{"compound": "a-InGaZnO4 (cooling rate 3 K/ps)", "system": "O atom (neighbours Zn at 1.96 Å (which has 4 O), In at 2.04 Å (4 O), In at 2.13 Å (6 O), Zn at 2.15 Å (3 O); 2.62 Å from the defect) at an O vacancy (charge 0; the missing O was bonded to 1 In, 1 Ga and 2 Zn; nearest metals Zn at 1.7 Å, Ga at 1.8 Å, Zn at 2.3 Å, In at 2.4 Å and Zn at 2.9 Å), broadened by 1 eV, energy scale aligned to the experimental peak of ZnO", "method": "LAK with a full core hole on r2SCAN geometries", "remark": "such values missed their lab check; a learned potential made the glass", "onset of the O K-edge absorption (where the cross-section reaches 0.25 Mb) [eV]": 531.12, "centroid of the O K-edge absorption (over 528 to 548 eV) [eV]": 538.28, "peak energy of the O K-edge absorption (1st of 4 peaks) [eV]": 534.9, "peak energy of the O K-edge absorption (2nd of 4 peaks) [eV]": 537.4, "peak energy of the O K-edge absorption (3rd of 4 peaks) [eV]": 540.1, "peak energy of the O K-edge absorption (4th of 4 peaks) [eV]": 544.4}